r2SCAN+rVV10 on r2SCAN geometries predicts that cleavage through a sheet of B on N sites in the (10-10) plane of TaN in P-6m2 (WC-type structure, 2.95 B per nm² or 1 per 4 primitive cells of the plane, neutral cell, cut between atomic planes 1.70 Å apart, with N outermost on one side and Ta on the other) (remark: not checked against measurements; r2SCAN probably overstates the clean faces' magnetism; the clean faces are a reconstruction, which may need heat to form) has a change in the relaxed work of separation per B atom (its segregation energy from the crystal to the new surface, negative if it embrittles) of -0.10 eV, a relative change in the relaxed work of separation (from the pure crystal's) of -0.9 % and a relaxed work of separation (both faces together) of 4.89 J/m².